{"compound": "Cd1 Pb4 S2 Te3", "space_group": "Cm, No. 8", "system": "pressure: 2 GPa", "method": "DFT (r2SCAN)", "volume [Å³ per atom]": 29.3}
{"compound": "Fe8 Mn1 Pd3", "space_group": "Pmmm, No. 47", "method": "SevenNet-0 (machine-learned potential)", "volume [Å³ per atom]": 12.9}